{"formula": "Rh₂ZnB₂ (rhodium zinc boride)", "sg": "I4/mmm, tetragonal", "xc": "vdW-DF-C09", "volume [Å³ per atom]": 10.8}